Computed values

With transition-state theory on ωB97M-V//r2SCAN+rVV10, we obtain for tetraisopropoxohafnium adsorbed on amorphous SiO2 with 4.1 OH per nm² (1.45 nm² cell, gas at 10 Pa) (remark: not checked against measurements; one patch of a glass that a learned potential made; the slab has a lower form) a log10 θ_eq of the intact molecule at 250 °C, neglecting reactions of -1.8. Calculations on MoO2Br2 adsorbed on amorphous Si3N4 surface with 4.3 NH2 nm⁻² and 4.3 NH nm⁻² (1.16 nm² surface unit cell, gas-phase pressure of 10 Pa) with transition-state theory on HSE06-D3(BJ)//r2SCAN+rVV10 (remark: not checked against measurements; one patch of a glass that a learned potential made; the slab has a lower form) yield a log10 θ_eq of the intact molecule at 250 °C, neglecting reactions of 0.0. Calculations on tetrakis(dimethylamido)molybdenum adsorbed on a full inhibitor layer of acetic acid (bound by AcOH → C2H3O2* + ½ H2; 7.4 per nm²), less one molecule per cell, on bare W(110) slab (1.48 nm² surface unit cell, gas-phase pressure of 10 Pa) with transition-state theory on r2SCAN+rVV10 (remark: not checked against measurements; with estimated vibrations) yield a log10 θ_eq of the intact molecule at 250 °C, neglecting reactions of -11.1. Calculations on HfCl4 adsorbed on a full inhibitor layer of C6H6 (bound by C6H6 → C6H6*; 2.5 per nm²) on bare Ru(0001) (1.57 nm² cell, gas at 10 Pa) with transition-state theory on optB88-vdW//r2SCAN+rVV10 (remark: not checked against measurements; with estimated vibrations) yield a log10 θ_eq of the intact molecule at 250 °C, neglecting reactions of -7.7. With transition-state theory on HSE06-D3(BJ)//r2SCAN+rVV10, we obtain for (cyclopentadienyl)tris(dimethylamido)hafnium adsorbed on a full inhibitor layer of butylphosphonic acid (bound by BuPO3H2 + OH* → PC4H10O3* + H2O; 3.3 per nm²) on amorphous HfO2 with 6.7 OH/nm² (1.19 nm² surface unit cell, gas-phase pressure of 10 Pa) (remark: not checked against measurements; one patch of a glass that a learned potential made; with estimated vibrations) a log10 θ_eq of the intact molecule at 250 °C, neglecting reactions of -7.5.